At the r2SCAN+rVV10 level, monoclinic In2PdSe4 (space group C2/c) shows a density of 6.28 g/cm³, an energy above competing phases of 54 meV/atom, a cohesive energy of 3.47 eV/atom and a states at Fermi level of 0.24 per eV per atom. According to r2SCAN+rVV10, triclinic O2Al2F8 (space group P-1) has a density of 2.83 g/cm³, an energy above competing phases of 20 meV/atom and a cohesive energy of 4.32 eV/atom. According to r2SCAN+U, monoclinic NaTlRhMo2O15P3 (space group P21/m) has a density of 4.70 g/cm³ and an energy above competing phases of 39 meV/atom. According to diffusion Monte Carlo on cohesion (with LDA's fixed nodes), B2As (space group C2/m) has a cohesive energy by diffusion Monte Carlo of 5.16 eV per atom. At the r2SCAN meta-GGA level, the (010) surface plane of orthorhombic CoMn3 (space group Cmcm) shows a work function of 4.7 eV. At the r2SCAN+rVV10 level, monoclinic Bi2Ge2S5 (space group Pm) shows a calculated band gap of 1.2 eV. According to r2SCAN meta-GGA, tetragonal HgMgSi2P4 (space group I-4) has a formation energy of -0.3 eV/atom. According to r2SCAN+rVV10, Cu2BeGeSe4 (space group I-4) has a net magnetic moment of 0.0 μB/atom. At the r2SCAN+rVV10 level, ZrTaVO7 (space group P21/m) shows a density of 5.02 g/cm³ and a cohesive energy of 6.99 eV/atom. At the r2SCAN meta-GGA level, triclinic MoW2O7 (space group P1) shows a calculated band gap of 0.0 eV. According to r2SCAN meta-GGA, CoGaGe2 (space group R-3m) has a formation energy of 0.0 eV/atom. At the r2SCAN meta-GGA level, triclinic Zn3P2O8 (space group P-1) shows a bulk modulus of 87 GPa. At the r2SCAN+rVV10 level, hexagonal NbSnSe4 (space group P63/mmc) shows a formation energy of -0.5 eV/atom. According to r2SCAN meta-GGA, tetragonal Ti2Hf2ScAuSrBa5O18 (space group I-4m2) has a shear modulus of 101 GPa and a Young's modulus of 252 GPa. According to r2SCAN meta-GGA, high-temperature BaSiO3 has a net magnetic moment of 0.0 μB/atom. According to r2SCAN meta-GGA, the (01-12) surface plane of trigonal Ti2NaKTe4 (space group P-3m1) has a surface energy of 0.3 J/m2. According to r2SCAN+rVV10, monoclinic Zr2Sc7S11 (space group C2/m) has a volume of 19 Å³/atom. At the r2SCAN+rVV10 level, Cs2TlMnICl5 (space group P4/mmm) shows a formation energy of -1.7 eV/atom. According to r2SCAN meta-GGA, rhombohedral BaCs12I14 (space group R-3) has a calculated band gap of 4.2 eV. At the HSEsol level, hexagonal NaK2Sb (space group P63/mmc) shows a formation energy of -0.5 eV/atom. According to r2SCAN+rVV10, cubic CrLiTe2 (space group Fd-3m) has a volume of 23 Å³/atom. At the r2SCAN+rVV10 level, triclinic SiBAsO6 (space group P1) shows a bulk modulus of 72 GPa. According to r2SCAN meta-GGA, cubic Co16Ti6Si7 (space group Fm-3m) has a density of 6.97 g/cm³, an energy above competing phases of 69 meV/atom, a cohesive energy of 5.24 eV/atom and a states at Fermi level of 0.51 per eV per atom. According to r2SCAN meta-GGA, tetragonal Al7Co2Fe5 (space group P4/mmm) has a shear modulus of 101 GPa and a Young's modulus of 245 GPa.